| crystal | symmetry | case | functional | result | experimental value |
|---|---|---|---|---|---|
| alpha-SnSe | - | sheet, 1-layer-thick film | rVV10 | E_f -0.31 eV per atom | - |
| (110) zinc-blende GaN surface | - | 8.0 Å thick layer | DFT-HSE06 | calculated minimum direct band gap 2.699 eV | bulk GaN (β, F-43m): band gap 3.23 eV (300 K, direct) |
| TaMn2Al | Fm-3m | (110) surface, 4.2 Å film | DFT-PBEsol | specific surface energy 2.62 J m-2 | - |
| barium calcium tungsten oxide (BaCaW2O8) | No. 82 | - | DFT-r2SCAN | VRH shear modulus G 28.61 GPa; Hill Young's modulus E_H 75.64 GPa; highest Γ-point phonon frequency of the simulation cell 938.5 cm-1; ΔE_mix vs. I41/a CaWO4 and I41/a BaWO4 36.88 meV/atom; VRH Poisson's ratio 0.322; polycrystalline P-wave velocity 4.181 km/s | - |